Ba4Eu4O15PtZn3(0001) surface [P63mc] / r²SCAN (remark: may be polar) / surface energy 0.97 J/m2
Ir11Pt2HgSn12Bi2 [R-3m] / r²SCAN / density 13.07 g/cm³ / cohesive energy 5.04 eV/atom / states at Fermi level 0.398 per eV per atom